compound, symmetry, method, remark, energy of formation [eV/atom]
Cu2TlCsBrCl3, "P1, No. 1", PET-OMAD-S (machine-learned potential), -, -0.9
Zn4MgTe3Se2, "P1, No. 1", optB88-vdW, doubtful: it includes the strain energy of another functional's geometry, -0.6